Compound	Space group	System	Method	E(ε) − E(0) [meV per atom]	Axial stress under uniaxial loading (tensile positive) [GPa]
AgSnSb	F-43m, No. 216	uniaxial [001] strain of +2.25%	PET-OMat-S+D3(BJ) (machine-learned potential)	1.766	0.905